the transition state of the gas-phase ligand exchange BCl3 + Zn(C2H5)2 → BCl2CH2CH3 + Zn(C2H5)Cl, singlet path by ωB97X-D3(BJ) → bond-forming Zn···Cl distance 2.77 Å, MBO(Zn···Cl) for the bond being formed 0.14
gaseous ZnCl(NEt2) by PBE0-D3(BJ) → coordination bond length Zn-Cl, central atom to ligand 2.078 Å, coordination bond length Zn-N, central atom to ligand 1.798 Å, intrinsic atomic orbital (IAO) charge of the central Zn atom 1.33 e, q$_{Bader}$(Zn), central atom 1.08 e